Calculated properties

| compound | space group | system | theory | remark | result |
|---|---|---|---|---|---|
| monoclinic Mn-Pd compound Mn₃Pd₇ | C2/m | - | MACE-MPA-0 (machine-learned potential) | not the ground state | average volume per atom 15.4 Å³/atom |
| monoclinic In₂Sb₄Se₄Te₅ | Cm | free-standing 2D crystal, 1 layer | SevenNet-0 (machine-learned potential) | doubtful: it includes the strain energy of another functional's geometry | formation energy per atom -0.26 eV/atom |
| tetragonal nickel hafnium germanide Ni₂HfGe₂ (100) surface | P4/nmm | 7.5 Å film | r²SCAN-L | - | DOS within ~0.2 eV of EF 0.613 states/eV per atom |
| chalcopyrite MgSiP₂ | I4̄2d | magnesium-site rhenium (ReMg), 1 in 16 | MACE-MPA-0 (machine-learned potential) | - | substitution energy 2.56 eV |
| tetragonal K₂MgGeSe₄ | I4̄2m | - | HSE | - | formation energy per atom -1.08 eV/atom |
| tetragonal CaLa₂CBi | P4/mmm | neutral bismuth vacancy (VBi), 30-atom cell, from the pure elements | GGA-PBEsol | - | E_f 4.11 eV |
| orthorhombic Nb-Co-Cu compound Nb₂Co₃Cu | Ama2 | - | MACE-MPA-0 (machine-learned potential) | - | lowest Γ-point phonon frequency excluding acoustic modes (imaginary reported as negative) 75.94 cm^-1 |
| trigonal indium gallium aluminum phosphide In₂GaAl₃P₆ | P3m1 | - | GGA-PBEsol | - | calculated largest spacing between adjacent energy levels near the Fermi level 0.984 eV; calculated energy separation between the highest filled and lowest empty states 0.984 eV |
| monoclinic Sn₃Ge₃Si | Cm | - | GGA-PBEsol | - | compression modulus 56 GPa |
| cubic manganese arsenide Mn₂As (110) surface | F4̄3m | 3.9 Å film | GGA-PBEsol | doubtful | net magnetization 0.31 μB/atom |
| orthorhombic Mg-Pt-Bi compound Mg₈Pt₂Bi₃ (100) surface | Cmmm | 13.4 Å film | HSE | - | calculated band gap 0.00 eV |
| Co2GaGe2 | P-3m1 | (0001) surface, 14.1 Å film | GGA-PBEsol | - | WF 4.73 eV |